{"formula": "ScMnNi4", "sg": "F-43m", "xc": "r²SCAN", "volume [Å³/atom]": 12.7}
{"formula": "NaLi5TePo2", "sg": "Imm2", "xc": "r²SCAN", "density [g/cm³]": 4.268, "mean distance to the nearest neighbour [Å]": 2.864, "lattice constant a [Å]": 4.797, "lattice constant b [Å]": 14.41, "lattice constant c [Å]": 6.792, "mean distance from Na to its 4 nearest neighbours [Å]": 3.031}